Simulation summary

Within r2SCAN+rVV10 shifted to the HSE06 gap, C24H24Cu2N6O12 (P-1) is found to have a refractive index at 589 nm (at 28° from a) of 1.51, a refractive index at 589 nm (at 43° from c) of 1.88 and a refractive index at 589 nm (at 28° from b) of 1.98.
Within DFT (r2SCAN), hexagonal In2MgNi3 (P6/mmm) is found to have an interband ε2 (0.5 eV) of 65, an interband ε2 (0.75 eV) of 45, an interband ε2 (1 eV) of 39, an interband ε2 (1.25 eV) of 24, an interband ε2 (1.5 eV) of 14 and an interband ε2 (2 eV) of 9.6.
Within DFT (r2SCAN), EuCo2Si2 (I4/mmm) is found to have an absorption of a small sphere in water (400 to 700 nm) of 18 μm²/μm³ and an absorption of a small sphere in water (700 to 1350 nm) of 7.6 μm²/μm³.
Within DFT (r2SCAN), rhombohedral O12RuY6 (R-3) is found to have a magnetisation of 0.091 T.